r²SCAN+U predicts that BaCr2PaO8 [P-1] has a V/N of 17.6 A^3/atom.
r2SCAN meta-GGA predicts that tetragonal HfZr₂Sb₂ [P4/mbm] has a V/N of 22.5 A^3/atom.
r2SCAN meta-GGA predicts that trigonal LaPdPtGa [P-3m1] has a V/N of 20.7 A^3/atom.
r2SCAN meta-GGA predicts that orthorhombic MgNiSn₃ [Cmmm] has a V/N of 23.1 A^3/atom.